Simulation summary

## Sr2Mg4BiSb3 (Amm2)
HSE06 results
remark: doubtful: the cell and its end members may not have kept one structure
ΔH$_{mix}$ relative to SrMg$_2$Bi$_2$ (I4/mmm) and SrMg$_2$Sb$_2$ (I4/mmm): 1.063 meV per atom

## IrPtCu$_2$ (P4mm)
revTPSS results
formation energy from the elements: 0.05 eV per atom

## TiNbRu3Ga (Amm2), -1.5% uniaxial strain along [001]
r2SCAN results
atomic volume: 14.5 Å³/atom

## HfZrMoAu (P4mm)
SevenNet-0 (machine-learned potential) results
remark: doubtful: it relaxed to a cell whose proportions differ from the given one's by over 8%
K$_0$: 162 GPa

## Ge4MgSSe4 (R3m)
HISS results
remark: doubtful: it relaxed to a cell whose proportions differ from the given one's by over 8%
calculated direct band gap: 1.882 eV

## TiNiPd$_2$ (P4/mmm)
r2SCAN results
atomic volume: 13.7 Å³/atom

## NaAuH$_2$ (R-3m)
PBEsol results
shear modulus (VRH average): 7.19 GPa
aggregate Young's modulus Y (VRH): 19.49 GPa
C$_{11}$: 24.10 GPa
C$_{12}$: 15.84 GPa
C$_{13}$: 20.33 GPa

## Pt$_4$Al$_3$GaGe$_4$ (P-43m)
HSE06 results
remark: doubtful
DOS within ~0.4 eV of E$_F$: 0.261 states/eV per atom

## HfRuBr$_6$ (P-31m)
PET-MAD-S 1.6+D3(BJ) (machine-learned potential) results
shear modulus (VRH average): 10.27 GPa
aggregate Young's modulus Y (VRH): 25.12 GPa
C$_{11}$: 23.93 GPa
C$_{12}$: 5.25 GPa
C$_{13}$: 5.74 GPa
C$_{33}$: 68.85 GPa

## CsNaHgTe$_2$ (I-4m2)
HSE06 results
calculated direct band gap: 1.143 eV

## Ba$_3$SrGa$_4$Si$_4$ (P-6m2), -2.25% strain applied along the [0001] axis
HSE06 results
atomic volume: 25.7 Å³/atom

## FePd (I4$_1$/amd), (001)-plane biaxial strain: +0.5%
PET-OMat-S (machine-learned potential) results
atomic volume: 13.9 Å³/atom